First-principles data

Crystal & Space group & System & Functional & Result & measured \\
\hline
Ag$_{2}$GeSTe$_{2}$ & Cmc2$_{1}$ & -0.8% [100] uniaxial strain & HSE & absorption edge at α = 10 μm⁻¹ 1.341 eV; R(589 nm) 30.32 %; real part of the complex refractive index at 589 nm 3.096; extinction coefficient at 589 nm 0.998; real part of the complex refractive index at 193 nm 1.858; extinction coefficient at 193 nm 1.843 & - \\
Li$_{2}$Ge$_{2}$Te$_{3}$ & C2/m & - & DFT-LDA & absorption edge at α = 10 μm⁻¹ 1.121 eV; R(589 nm) 50.46 %; real part of the complex refractive index at 589 nm 3.332; extinction coefficient at 589 nm 2.853; real part of the complex refractive index at 193 nm 1.449; extinction coefficient at 193 nm 1.800 & - \\
Ga$_{2}$AlN$_{2}$P & Imm2 & (010) biaxial strain, ε = +1% & r²SCAN & absorption edge at α = 10 μm⁻¹ 3.293 eV; R(589 nm) 23.29 %; real part of the complex refractive index at 589 nm 2.864; extinction coefficient at 589 nm 0.075; real part of the complex refractive index at 193 nm 2.674; extinction coefficient at 193 nm 1.888 & - \\
Na$_{2}$Se$_{5}$ & C2/m & [001], [010] shear strain component = +1.5% & r²SCAN & absorption edge at α = 10 μm⁻¹ 1.525 eV; R(589 nm) 44.28 %; real part of the complex refractive index at 589 nm 4.216; extinction coefficient at 589 nm 1.749; real part of the complex refractive index at 193 nm 1.639; extinction coefficient at 193 nm 1.129 & - \\
SrLaBiZrO$_{6}$ & R3 & - & mBJ & absorption edge at α = 10 μm⁻¹ 5.089 eV; R(589 nm) 11.92 %; real part of the complex refractive index at 589 nm 2.055; extinction coefficient at 589 nm 0.000; real part of the complex refractive index at 193 nm 2.534; extinction coefficient at 193 nm 1.166 & - \\
In$_{2}$SSe$_{2}$ & I4$_{1}$md & at 2 gigapascals & MN12-SX & absorption edge at α = 10 μm⁻¹ 3.184 eV; R(589 nm) 19.80 %; real part of the complex refractive index at 589 nm 2.601; extinction coefficient at 589 nm 0.069; real part of the complex refractive index at 193 nm 1.996; extinction coefficient at 193 nm 2.131 & - \\
K$_{6}$OSe$_{2}$ & P-3m1 & - & HSE & absorption edge at α = 10 μm⁻¹ 3.859 eV; R(589 nm) 10.16 %; real part of the complex refractive index at 589 nm 1.936; extinction coefficient at 589 nm 0.000; real part of the complex refractive index at 193 nm 1.991; extinction coefficient at 193 nm 1.516 & - \\
K$_{2}$Hf$_{2}$O$_{5}$ & C2/m & - & r²SCAN & absorption edge at α = 10 μm⁻¹ 5.902 eV; R(589 nm) 8.010 %; real part of the complex refractive index at 589 nm 1.790; extinction coefficient at 589 nm 0.000; real part of the complex refractive index at 193 nm 2.428 & - \\
MgHgGe2P4 & I-4 & - & r²SCAN & absorption edge at α = 10 μm⁻¹ 2.126 eV; R(589 nm) 39.62 %; real part of the complex refractive index at 589 nm 4.355; extinction coefficient at 589 nm 0.416; real part of the complex refractive index at 193 nm 1.608; extinction coefficient at 193 nm 2.341 & - \\
YRhZn4 & F-43m & - & HLE17 & absorption edge at α = 10 μm⁻¹ 0.797 eV; R(589 nm) 59.83 %; real part of the complex refractive index at 589 nm 2.508; extinction coefficient at 589 nm 3.559; real part of the complex refractive index at 193 nm 0.872; extinction coefficient at 193 nm 2.260 & - \\
Y$_{3}$O$_{4}$At & P4/mmm & - & HSE & absorption edge at α = 10 μm⁻¹ 4.023 eV; R(589 nm) 13.20 %; real part of the complex refractive index at 589 nm 2.142; extinction coefficient at 589 nm 0.000; real part of the complex refractive index at 193 nm 2.519; extinction coefficient at 193 nm 0.876 & - \\
Ca$_{2}$GeS$_{3}$ & C2/c & - & HSE03 & absorption edge at α = 10 μm⁻¹ 2.931 eV; R(589 nm) 23.15 %; real part of the complex refractive index at 589 nm 2.854; extinction coefficient at 589 nm 0.000; real part of the complex refractive index at 193 nm 1.411; extinction coefficient at 193 nm 1.832 & - \\
ilmenite-type calcium metastannate & - & [1-100], [11-20] shear strain component = +0.75% & BEEF-vdW & absorption edge at α = 10 μm⁻¹ 4.215 eV; R(589 nm) 11.27 %; real part of the complex refractive index at 589 nm 2.011; extinction coefficient at 589 nm 0.000; real part of the complex refractive index at 193 nm 2.276; extinction coefficient at 193 nm 0.476 & - \\
SeO$_{2}$ (selenious anhydride) & Pmc2$_{1}$ & (010) biaxial strain, ε$_{∥}$ = +2%, ε$_{⊥}$ = 0 & HSE06+D3 & absorption edge at α = 10 μm⁻¹ 5.587 eV; R(589 nm) 9.524 %; real part of the complex refractive index at 589 nm 1.893; extinction coefficient at 589 nm 0.000; real part of the complex refractive index at 193 nm 2.364; extinction coefficient at 193 nm 0.862 & unstrained SeO2 (P42/mbc): refractive index 1.76 (at 589 nm) \\
CdI$_{3}$ & C2 & (100) biaxial strain, ε$_{∥}$ = +2.4%, ε$_{⊥}$ = 0 & r²SCAN & absorption edge at α = 10 μm⁻¹ 2.550 eV; R(589 nm) 19.37 %; real part of the complex refractive index at 589 nm 2.572; extinction coefficient at 589 nm 0.002; real part of the complex refractive index at 193 nm 2.060; extinction coefficient at 193 nm 0.823 & - \\
BaAg$_{2}$SiS$_{3}$Se & P1 & - & r²SCAN & absorption edge at α = 10 μm⁻¹ 3.061 eV; R(589 nm) 20.84 %; real part of the complex refractive index at 589 nm 2.680; extinction coefficient at 589 nm 0.016; real part of the complex refractive index at 193 nm 2.179; extinction coefficient at 193 nm 1.599 & - \\
BiF$_{3}$ (bismuth(III) fluoride) & P6$_{3}$/mmc & - & HSE03 & absorption edge at α = 10 μm⁻¹ 6.527 eV; R(589 nm) 9.376 %; real part of the complex refractive index at 589 nm 1.883; extinction coefficient at 589 nm 0.000; real part of the complex refractive index at 193 nm 2.809; extinction coefficient at 193 nm 0.026 & BiF3 (phase not stated): refractive index 1.74 (at 589 nm) \\
AuRhO$_{2}$ & R-3m & [1-100], [0001] shear strain component = +3.6% & mBJ & absorption edge at α = 10 μm⁻¹ 1.917 eV; R(589 nm) 36.71 %; real part of the complex refractive index at 589 nm 3.799; extinction coefficient at 589 nm 0.990; real part of the complex refractive index at 193 nm 1.814; extinction coefficient at 193 nm 1.048 & - \\
Cs$_{2}$KRhCl$_{6}$ & Fm-3m & cell parameters taken from Cs$_{2}$AgRhCl$_{6}$ & GGA-PBEsol & absorption edge at α = 10 μm⁻¹ 3.562 eV; R(589 nm) 13.54 %; real part of the complex refractive index at 589 nm 2.164; extinction coefficient at 589 nm 0.012; real part of the complex refractive index at 193 nm 1.890; extinction coefficient at 193 nm 0.219 & - \\
InSbSSe$_{2}$ & P3m1 & +1% [11-20] uniaxial strain & M05-2X & absorption edge at α = 10 μm⁻¹ 3.638 eV; R(589 nm) 27.19 %; real part of the complex refractive index at 589 nm 3.179; extinction coefficient at 589 nm 0.000; real part of the complex refractive index at 193 nm 2.309; extinction coefficient at 193 nm 3.431 & - \\
Ga5H9 & I4mm & - & evGW0@r²SCAN & absorption edge at α = 10 μm⁻¹ 5.385 eV; R(589 nm) 9.573 %; real part of the complex refractive index at 589 nm 1.896; extinction coefficient at 589 nm 0.000; real part of the complex refractive index at 193 nm 2.936; extinction coefficient at 193 nm 0.705 & - \\
chalcopyrite zinc tin diphosphide & - & (001) biaxial strain, ε = +2% & B3LYP & absorption edge at α = 10 μm⁻¹ 2.698 eV; R(589 nm) 31.28 %; real part of the complex refractive index at 589 nm 3.529; extinction coefficient at 589 nm 0.173; real part of the complex refractive index at 193 nm 1.881; extinction coefficient at 193 nm 2.826 & - \\
Sn$_{2}$STe & Amm2 & - & DFT-LDA & absorption edge at α = 10 μm⁻¹ 0.739 eV; R(589 nm) 57.94 %; real part of the complex refractive index at 589 nm 3.901; extinction coefficient at 589 nm 3.616; real part of the complex refractive index at 193 nm 1.073; extinction coefficient at 193 nm 1.735 & - \\
NaLiSnTeO$_{6}$ & R3 & - & r²SCAN & absorption edge at α = 10 μm⁻¹ 4.505 eV; R(589 nm) 8.907 %; real part of the complex refractive index at 589 nm 1.851; extinction coefficient at 589 nm 0.000; real part of the complex refractive index at 193 nm 1.941; extinction coefficient at 193 nm 0.265 & - \\